Computed values

Within r²SCAN+rVV10, a 6-atom Cu cluster on TiN(111), with a full layer of O in the places of the next N, and H on one O in three (unreacted with the surface) (remark: this method missed its lab check; rests on an intact structure that is metastable against reacting with the surface; an idealized termination; the flat form isn't level) is found to have an energy of the heaped or upright form less the flat-lying form of -0.50 eV.
Within HSE06+D3(BJ)//r²SCAN+rVV10, a 2-atom Ir cluster on α-cristobalite SiO2(101) with 4.9 Cl per nm² (unreacted with the surface) (remark: the same calculation in r2SCAN+rVV10 missed its lab check; an atom lies within the surface; rests on an intact structure that is metastable against reacting with the surface) is found to have an energy of the heaped or upright form less the flat-lying form of 0.52 eV.